At the PBE+D3 level, the (11-20) facet of rhombohedral ordered Sn0.25Si0.25Ge0.5 [R3m, #160] (film thickness: 8.2 Å, termination: H) shows an EA of 3.49 eV.